[PET-MAD-S 1.6 (machine-learned potential)] SrAg2Al2 in P4/nmm: shear modulus (Hill average) = 24.77 GPa, Young's modulus (Hill average) = 65.20 GPa, elastic constant C11 = 101.1 GPa, elastic constant C12 = 24.33 GPa, elastic constant C13 = 51.15 GPa, elastic constant C33 = 76.93 GPa
[LDA] Ga3Se2 in R-3m: formation energy = -0.3 eV per atom
[PET-MAD-S 1.6 (machine-learned potential)] PbSiGe6 in I-4: volume = 25 Å³ per atom
[PET-OMAD-S (machine-learned potential)] Zr2Se5S in Pm (remark: doubtful: it includes the strain energy of another functional's geometry): formation energy = -1.1 eV per atom
[HSE] Ag5BiO5 in C2/m (remark: doubtful: the average over energy may be far from the value at the Fermi level itself, and can even change the other way): density of states within about 0.4 eV of the Fermi level = 0.190 states/eV per atom
[WC] RuPtNi4Si6 in Pmm2: formation energy = -0.5 eV per atom
[r²SCAN] Cu5Zn2Ga in I4/mmm, +3.6% uniaxial strain along [110], other dimensions held: density of states within about 0.2 eV of the Fermi level = 0.277 states/eV per atom, energy relative to the unstrained cell = 8.947 meV/atom, uniaxial stress, positive in tension = 6.327 GPa
[GGA-PBEsol] Nb4W2CoNi in R-3m, -1% biaxial strain in the (0001) plane: density of states within about 0.2 eV of the Fermi level = 0.877 states/eV per atom, spin polarisation near the Fermi level = 17.80 %, largest spin moment on one atom = 0.965 μB, energy relative to the unstrained cell = 3.846 meV/atom, mean in-plane stress, positive in tension = -3.643 GPa
[r2SCAN-L] CaPbP2O8 in C2/c: electron effective mass = 1.11 electron masses
[HSE] TaNbV2O6 in R3, spins alternating (0001) planes: largest spin moment on one atom = 2.384 μB
[HSE] rock-salt CdO, -1.5% uniaxial strain along [001]: theoretical band gap = 0.8 eV; vs experimental value: CdO (Fm-3m): optical gap = 2.29 eV (polycrystal, direct, Burstein-shifted, electron concentration 0.9 to 1.6e20 cm-3, photocurrent quantum yield spectra)
[SCAN] Zn2Gd in Fd-3m: density of states within about 0.2 eV of the Fermi level = 0.490 states/eV per atom, largest spin moment on one atom = 7.003 μB